Calculated properties

Task: estimate the HSE result for RbRhSe2 (R-3m).
Answer: theoretical least direct gap 1.86 eV and theoretical band gap with spin-orbit coupling 1.75 eV

Task: estimate the r²SCAN result for tetragonal FePd₂Pt₅ (I4/mmm).
Answer: unscreened plasma energy of free electrons 5.07 eV, least unscreened plasma energy over polarisations 4.03 eV, plasmonic quality −ε1/ε2 at 633 nm 0.67, sunlight absorbed by an opaque piece 25 %, daylight through a 10 nm film 15 % and width of hyperbolic range 0.00 eV

Q: What does r2SCAN+rVV10 give for monoclinic Ba₂Br₈CsY (P2/m)?
A: The field gradient Vzz (Cs) is -3.89 ×10²¹ V/m², the field gradient's asymmetry (Cs) is 0.90, the quadrupole coupling size (Cs) is 0.323 MHz, the highest NQR line (Cs) is 0.063 MHz, the field gradient Vzz (Ba) is -7.03 ×10²¹ V/m² and the field gradient's asymmetry (Ba) is 0.42.

Task: estimate the r²SCAN result for monoclinic N₂Na₃Os (P2₁/c).
Answer: mean Bader basin volume (Na) 9.6 Å³, mean Bader basin volume (Os) 29.9 Å³ and mean Bader basin volume (N) 21.3 Å³

Task: estimate the r2SCAN+rVV10 result for tetragonal I₅K₄Tl (I4/m).
Answer: bulk modulus 15 GPa

Task: estimate the r²SCAN result for monoclinic CoLaSn (C2/m).
Answer: elastic constant (C46) 5.3 GPa

Q: What does r2SCAN+rVV10 shifted to the HSE06 gap give for monoclinic C₁₃H₁₃FO₄ (P2₁)?
A: The onset of direct absorption at 1 per μm is 5.63 eV, the theoretical onset above band gap is 0.01 eV, the onset of direct absorption at 10 per μm is 6.08 eV, the direct absorption at 589 nm is 0.00 per μm and the efficiency of an ideal solar cell 0.5 μm thick by direct absorption is 0.0 %.

Task: estimate the r²SCAN result for rhombohedral EuF₆Fr₃ (R3̄m).
Answer: magnetisation 0.26 T